- Be2LiCsI3BrCl2 (P1, #1): r²SCAN+rVV10 theoretical bandgap energy 4.78 eV
- VIrO4 (I41md, #109): r²SCAN+U largest local moment 0.99 μB, net magnetization 0.35 T, Fermi-level spin polarization magnitude 40 %, energy by which FM order is favored over the best competing order 17 meV per magnetic atom